DFT results

- CsAs₂Te₄ (space group P1̄): r²SCAN+rVV10 calculated Kane energy at the minimum direct band gap 0.57 eV
- CaSi₂O₅ (space group Pbam): r2SCAN calculated Kane energy at the minimum direct band gap 0.00 eV
- Cu2MoO5 (space group C2/m): r2SCAN calculated Kane energy at the minimum direct band gap 0.04 eV
- GaCrTeO₆ (space group P4₂nm), gap: HSE06, wavelength: 589, thickness: 500: r²SCAN+U calculated Kane energy at the minimum direct band gap 0.00 eV
- β-germanium nitride (space group P6₃/m): r2SCAN calculated Kane energy at the minimum direct band gap 0.00 eV
- tin vanadium oxide SnVO₄ (space group Cmmm): r²SCAN+U calculated Kane energy at the minimum direct band gap 0.07 eV, calculated optical absorption edge minus bandgap 0.14 eV, birefringence at a wavelength of 589 nm 0.397, 589 nm refractive index 2.66
- calcium gallium oxide Ca₃Ga₂O₆ (space group P2₁), gap: HSE06, wavelength: 205, thickness: 500: r2SCAN calculated Kane energy at the minimum direct band gap 0.00 eV
- spinel magnesium scandium selenide (space group Fd3̄m), gap: HSE06, wavelength: 589, thickness: 500: r2SCAN calculated Kane energy at the minimum direct band gap 0.07 eV
- YAlCO (space group R-3m): r2SCAN calculated Kane energy at the minimum direct band gap 0.00 eV
- crednerite CuMnO₂, gap: HSE06, wavelength: 589, thickness: 100: r²SCAN+U calculated Kane energy at the minimum direct band gap 0.25 eV
- Cu2BeGeS4 (space group I-42m), gap: HSE06, wavelength: 589, thickness: 500: r2SCAN calculated Kane energy at the minimum direct band gap 1.19 eV
- rutile germanium dioxide: r2SCAN calculated Kane energy at the minimum direct band gap 0.00 eV
- Sb16Se21S3 (space group P-1): r2SCAN calculated Kane energy at the minimum direct band gap 0.34 eV
- alpha-SnSe (space group Pnma), gap: HSE06, wavelength: 589, thickness: 500: r²SCAN+rVV10 calculated Kane energy at the minimum direct band gap 2.36 eV
- Ba3W2O9 (space group C2/c), gap: HSE06, wavelength: 589, thickness: 500: r2SCAN calculated Kane energy at the minimum direct band gap 0.23 eV
- chalcopyrite lithium indium telluride: r²SCAN+rVV10 calculated Kane energy at the minimum direct band gap 2.78 eV
- calcium vanadium oxide CaVO₂ (space group R3̄m): r²SCAN+U calculated Kane energy at the minimum direct band gap 0.08 eV, calculated optical absorption edge minus bandgap 0.10 eV, birefringence at a wavelength of 589 nm 0.138, 589 nm refractive index 2.36
- inverse spinel nickel ferrite (space group Imma), gap: HSE06, wavelength: 589, thickness: 50: r²SCAN+U calculated Kane energy at the minimum direct band gap 0.54 eV
- Mg4Te3Se (space group P-4m2), gap: G0W0, wavelength: 589, thickness: 10000: r2SCAN calculated Kane energy at the minimum direct band gap 3.97 eV
- barium tungsten oxide Ba₂WO₅ (space group Pnma): r2SCAN calculated Kane energy at the minimum direct band gap 0.28 eV
- BGGSe (BaGa₂GeSe₆) (space group P1): r2SCAN calculated Kane energy at the minimum direct band gap 2.96 eV
- copper niobium oxide Cu₃Nb₂O₈ (space group P1̄): r²SCAN+U calculated Kane energy at the minimum direct band gap 0.00 eV, calculated optical absorption edge minus bandgap 0.25 eV, birefringence at a wavelength of 589 nm 0.387, 589 nm refractive index 2.63
- CaY2Ge4O12 (space group Cmme): r2SCAN calculated Kane energy at the minimum direct band gap 0.00 eV
- beta′-As2Te3 (space group P21/m): r²SCAN+D4 calculated Kane energy at the minimum direct band gap 0.36 eV